SrCuO<sub>2</sub> (P6/mmm)
functional: r²SCAN+U
density: 4.74 g/cm³
observed: SrCuO2 (Cmcm): density = 5.32 g/cm³ (single crystal, X-ray density)

Ga<sub>4</sub>O<sub>3</sub> (P2<sub>1</sub>/c)
functional: r2SCAN
density: 5.16 g/cm³
energy above competing phases: 23 meV/atom
cohesive energy: 4.33 eV/atom
states at Fermi level: 0.05 per eV per atom